With r²SCAN, we obtain for a neutral Hf vacancy in Hf2TiGe2 (P4/mbm) (30-atom cell, from the pure elements) a formation energy of 3.26 eV.